Computed values

F5 Tl2 (#15) by r2SCAN meta-GGA -> reflectance (450 nm) 3 %, reflectance (550 nm) 0.0 %, reflectance (633 nm) 21 %, reflectance (650 nm) 29 %
Ga5 Mg3 (#63) by r2SCAN meta-GGA -> reflectance (450 nm) 73 %, reflectance (550 nm) 70 %, reflectance (633 nm) 67 %, reflectance (650 nm) 66 %